DFT results

| Formula | Symmetry | Theory | Longitudinal sound velocity vl (polycrystalline) [km s⁻¹] | Shear sound speed (polycrystalline) [km s⁻¹] | θD from the mean sound velocity [K] |
|---|---|---|---|---|---|
| MgScCuAg3 | R3m, #160 | DFT (PBEsol) | 4.630 | 2.387 | 306.4 |